| Formula | Case | Theory | Remark | Result |
|---|---|---|---|---|
| a-InGaO (In:Ga = 1:2) | O atom (bonded to 2 In and 1 Ga; 3.97 Å from the defect) at an O vacancy holding one H (charge -1; as H on metal; the missing O was bonded to 2 In and 2 Ga; nearest metals In at 1.8 Å, Ga at 2.0 Å, In at 2.1 Å, Ga at 2.5 Å and Ga at 3.7 Å) | LAK on r2SCAN geometries | such values missed their lab check; a learned potential made the glass; metals trap two of the electrons, and in HSE06 such forms are almost never as stable as charge +1 | ¹⁷O quadrupole coupling constant (C_Q) 3.96 MHz |
| a-In–Ga–Zn–O with cation ratio In:Ga:Zn = 1:3:2 | O atom (bonded to 3 Ga and 1 Zn at 1.90 to 2.15 Å), defect-free, melt-quenched sample 8 | DFT-r2SCAN | such values missed their lab check; a learned potential made the glass | ¹⁷O quadrupole coupling constant (C_Q) 2.85 MHz; η (EFG) 0.74 |